Calculated properties

compound; space group; theory; calculated density [g/cc]; average nearest-neighbor distance [Å]; unit-cell edge length a [Å]; unit cell dimension b [Å]; c-axis lattice parameter [Å]; average distance from the Sb site to its 4 nearest neighbors [Å]
SnZnPSb; Pmm2; r²SCAN; 5.215; 2.508; 4.221; 4.238; 5.996; 2.694